We ran DFT-PBE on In6SbAs2P3 [P31m] and found that its volume is 29 Å³ per atom. When the point defect P(O) in Ba₂OI₂ [Ibam] (1/10 substitution) is calculated with DFT-r2SCAN, the net spin moment of the cell is 1 μB. We ran PBE0@PBE on BiSb₃STe₅ [Cm] and found that its calculated widest gap near the Fermi level is 0.938 eV and its calculated gap between filled and empty levels is 0.938 eV. When the neutral point defect Vac(O) (2-fold site) in InSi₂TaO₈ [I4̄m2] (36-atom simulation cell, with respect to the elemental phases) is calculated with DFT-PBE, the formation energy is 5.5 eV.